Computed values

compound, functional, remark, ΔHf [eV atom⁻¹]
wurtzite-stannite Ag2ZnSiS4, r²SCAN+D4, doubtful: it includes the strain energy of another functional's geometry, -0.66